Computed values

At the DFT-r2SCAN level, Al1 Pt2 Si1 Y1 (P4/nmm) shows an imaginary part of the dielectric constant due to interband transitions at 0.5 eV of 98, an imaginary part of the dielectric constant due to interband transitions at 0.75 eV of 44, an imaginary part of the dielectric constant due to interband transitions at 1 eV of 27, an imaginary part of the dielectric constant due to interband transitions at 1.25 eV of 16, an imaginary part of the dielectric constant due to interband transitions at 1.5 eV of 12 and an imaginary part of the dielectric constant due to interband transitions at 2 eV of 9.0.
At the DFT-r2SCAN level, Cu1 Pd1 Sr1 (P6̄m2) shows an imaginary part of the dielectric constant due to interband transitions at 3 eV of 9.2 and an imaginary part of the dielectric constant due to interband transitions at 5 eV of 4.2.
At the DFT-r2SCAN level, Fe2 Ga1 Rh4 Zn1 (P4/mmm) shows an imaginary part of the dielectric constant due to interband transitions at 3 eV of 20 and an imaginary part of the dielectric constant due to interband transitions at 5 eV of 6.5.
According to DFT-r2SCAN, Ca2 Cu3 Ga4 (Fmmm) has an imaginary part of the dielectric constant due to interband transitions at 3 eV of 8.8 and an imaginary part of the dielectric constant due to interband transitions at 5 eV of 5.7.